First-principles data

Within DFT (r2SCAN), Zr₂InC MAX phase is found to have a min. plasma freq. over all directions of 1.81 eV, a maximum plasma frequency over all directions of 4.51 eV, an ωp (E ∥ a) of 4.51 eV, an ωp (E ∥ b) of 4.51 eV, a plasma energy along the c direction of 1.81 eV and an rms Fermi velocity of 6.33 10⁵ m/s.
Within DFT (r2SCAN), Ta₄CN (space group C2/m, #12) is found to have a min. plasma freq. over all directions of 5.21 eV, a maximum plasma frequency over all directions of 5.95 eV, an ωp (E ∥ a) of 5.93 eV, an ωp (E ∥ b) of 5.21 eV, a plasma energy along the c direction of 5.48 eV and an rms Fermi velocity of 6.54 10⁵ m/s.